Within HSE06, monoclinic Sr3Au2Ga4(010) (C2/m) (6.7 Å thick) is found to have an electron work function of 3.19 eV.